When the reaction AlMe2* → AlMe* + Me* (further dissociation; following AlMe3 → AlMe2* + Me*; the grafted Al is bonded to three Co of the surface) on adsorbate-free Co(0001) (surface supercell of 0.84 nm²) is calculated with r2SCAN+rVV10, the Al-C distance at the transition state (a bond that the reaction breaks) is 2.21 Å and the lower bound on the transition state's imaginary frequency is 87 cm-1. We ran r2SCAN+rVV10 on the reaction AlCH3(g) + H* → AlH(CH3)* (insertion in a surface bond) at a surface C atom at a step's edge on H-saturated 4H-SiC(0001) with single-bilayer steps (surface supercell of 2.62 nm²) and found that its Al-C distance at the transition state (a bond that the reaction forms) is 2.98 Å, its Al-H distance at the transition state (a bond that the reaction forms) is 1.77 Å, its C-H distance at the transition state (a bond that the reaction breaks) is 1.65 Å and its lower bound on the transition state's imaginary frequency is 1019 cm-1.